Simulation summary

| Crystal | Symmetry | Functional | Remark | Mean radius of the first coordination shell around the oxygen site [Å] |
|---|---|---|---|---|
| C4O6 | P21/c | rVV10 | - | 1.352 |
| InAlTeO₂ | Cm, #8 | rVV10 | - | 1.797 |
| BiTaO₄ | C2/m, #12 | r2SCAN+D3(BJ) | doubtful: the result may have an error that comes from the set-up or the analysis | 2.141 |
| Cu₂ZrO₃ | P2₁/m, #11 | r2SCAN+D3(BJ) | - | 2.047 |